HSE06 predicts that Ga on Al's site next to Hf on Al's site in alpha-Al2O3 [R-3c] (charge 0, spin 1/2, about C3 symmetry, nucleus: O with 3 Al at 1.85 to 2.00 Å and 1 Ga at 1.87 Å, 1.87 Å from the atom with the most spin, mean of 3 alike) (remark: this charge is never the stable one) has an isotropic ¹⁷O hyperfine constant A_iso of -35.0 MHz, a uniaxial hyperfine constant b of the oxygen-17 nucleus (A∥ = a + 2b) of -4.57 MHz, a CQ(¹⁷O) of 2.63 MHz, an asymmetry parameter of the electric-field-gradient (EFG) tensor of 0.68, a Voronoi spin population of the atom of 0.027 electrons and a site-projected net spin of s character (PAW sphere) of 0.004 electrons.

DD-PBE0 on HSE06 geometries gives Y on Hf's site next to interstitial Li in monoclinic HfO2 [P21/c] (charge +1, spin 1/2, about C1 symmetry, nucleus: O with 3 Hf at 2.03 to 2.18 Å, 2.75 Å from the atom with the most spin) (remark: a lower, rearranged state exists) an isotropic ¹⁷O hyperfine constant A_iso of -8.74 MHz, a uniaxial hyperfine constant b of the oxygen-17 nucleus (A∥ = a + 2b) of -8.95 MHz and a Voronoi spin population of the atom of 0.051 electrons.

DD-PBE0 on HSE06 geometries predicts that Ta_Zr–Sc_Zr in monoclinic ZrO2 [P21/c] (charge -1, spin 1/2, about C1 symmetry, nucleus: O with 1 Ta at 2.02 Å and 2 Zr at 2.09 to 2.15 Å, 2.02 Å from the atom with the most spin) has an isotropic ¹⁷O hyperfine constant A_iso of 4.01 MHz, a uniaxial hyperfine constant b of the oxygen-17 nucleus (A∥ = a + 2b) of -2.60 MHz, a CQ(¹⁷O) of -1.50 MHz and a Voronoi spin population of the atom of 0.030 electrons.

r²SCAN on HSE06 geometries predicts that S_O–Ag_Zn in ZnO (charge 0, spin 1/2, about C3v symmetry, nucleus: O with 3 Zn at 1.93 to 1.95 Å and 1 Ag at 2.19 Å, 2.19 Å from the atom with the most spin, mean of 3 alike) (remark: in a test radical the isotropic part was over 25% off the all-electron value) has an isotropic ¹⁷O hyperfine constant A_iso of -18.1 MHz and a uniaxial hyperfine constant b of the oxygen-17 nucleus (A∥ = a + 2b) of -13.3 MHz.